At the rev-vdW-DF2 level, Sn₂Ge₂S₃Se₄Te (No. 156) (superlattice period 4 + 4) shows a density of electronic states g(E) within roughly 0.4 eV on either side of the Fermi level of 0.334 states/eV per atom. At the PW91 level, MoWB₄ (No. 164) (superlattice period 4 + 4) shows a density of electronic states g(E) within roughly 0.4 eV on either side of the Fermi level of 0.290 states/eV per atom.